Computed values

formula & symmetry & system & experimental value & method & workfunction [eV] \\
\hline
Co (cobalt metal) & - & (001) slab, about 14 Å thick & - & DFT-PBE & 4.63 \\
fluorite-type nickel disilicide (111) & - & 9.4 Å film & NiSi2 (Fm-3m): work function = 5.03 eV & DFT-PBEsol & 4.60 \\
ordered Hf$_{0.5}$Zr$_{0.5}$C (110) & P4/mmm & 4.6 Å film & - & DFT-PBEsol & 3.11 \\
TaSi$_2$ (tantalum disilicide) & I4/mmm & (001) facet, 16.3 Å film & TaSi2 (P6222): work function = 4.71 eV (298 K) & DFT-PBE & 4.22 \\